Computed values

Within r²SCAN+rVV10//rev-vdW-DF2, single I atom on the Ru(0001) surface bearing 1.9 CH3C5H4 per nm² (1.59 nm² cell) (remark: the same calculation in rev-vdW-DF2 missed its lab check on clean surfaces; the clean surface's cell may differ in width) is found to have a change in adsorption energy relative to the clean surface (positive = weaker binding) of 0.02 eV.